crystal & symmetry & functional & volume [A^3/atom] \\
\hline
cubic MnRhPtGa & #216 & r2SCAN-L & 14 \\